With r2SCAN, we obtain for an ordered alloy with carbon at a site fraction x = 1/8 on the aluminum sublattice of AlN (P6_3mc, #186) (wurtzite structure, neutral Al7CN8 cell of symmetry Cm, in tension along [0001], other stresses relaxed) (remark: the cell distorts with no load, and only one orientation of that was followed) a magnetic moment (per 16-atom cell, at 12.5% tensile strain) of 1 μB, a magnetic moment (per 16-atom cell, at 12.8% tensile strain) of 1 μB, a magnetic moment (per 16-atom cell, at 13.1% tensile strain) of 1 μB, a magnetic moment (per 16-atom cell, at 13.4% tensile strain) of 1 μB and a magnetic moment (per 16-atom cell, at 13.8% tensile strain) of 1 μB.